First-principles data

tetragonal TiIr4Zn2Ge (P4/mmm) by r2SCAN → elastic constant C11 372 GPa, elastic constant C12 145 GPa, elastic constant C13 241 GPa, elastic constant C33 239 GPa, elastic constant C44 109 GPa, elastic constant C66 96.7 GPa
tetragonal La2MgPd4P3 (P-4m2) by r2SCAN → elastic constant C11 175 GPa, elastic constant C12 67.0 GPa, elastic constant C13 101 GPa, elastic constant C33 135 GPa, elastic constant C44 44.1 GPa, elastic constant C66 44.1 GPa